polar Pca2₁ phase of HfO2 with 6.25 cat.% Mg and compensating vacancies on 3.12% of O sites, (111)-oriented film at -2% biaxial strain, single Hf30Mg2O62 special quasirandom structure; r2SCAN+rVV10; average effective coordination number of Mg: 5.4; mean bond length around Mg: 2.071 Å; average effective coordination number of Hf: 6.6; mean bond length around Hf: 2.112 Å; average effective coordination number of O: 3.4; mean bond length around O: 2.109 Å
monoclinic ZrO2 (P21/c) alloyed with Mg and Mo at 6.25% and 6.25% of the metal sites, respectively, zero pressure, one Zr28Mg2Mo2O64 SQS; r2SCAN+rVV10; average effective coordination number of Mg: 5.6; mean bond length around Mg: 2.113 Å; average effective coordination number of Zr: 6.6; mean bond length around Zr: 2.136 Å; average effective coordination number of Mo: 6.1; mean bond length around Mo: 1.960 Å